Computed values

Q: What does G0W0@r²SCAN+U give for Cu3FeRh4O9 [P-6m2] (start: r²SCAN+U)?
A: The G0W0 band gap starting from r2SCAN+U is 1.35 eV, the smallest same-spin direct gap from G0W0 on top of r²SCAN+U is 1.36 eV, the CBM exchange splitting (G0W0, r²SCAN+U starting point) is 0.00 eV and the energy separation between the spin-up and spin-down VBMs in one-shot GW starting from r2SCAN+U is 0.00 eV.

Task: estimate the G0W0@r²SCAN+U result for tetragonal lithium iron vanadium oxide Li2FeVO4 [I-4m2, #119] (start: r²SCAN+U).
Answer: G0W0 band gap starting from r2SCAN+U 1.55 eV, smallest same-spin direct gap from G0W0 on top of r²SCAN+U 1.62 eV, CBM exchange splitting (G0W0, r²SCAN+U starting point) 0.00 eV and energy separation between the spin-up and spin-down VBMs in one-shot GW starting from r2SCAN+U 0.00 eV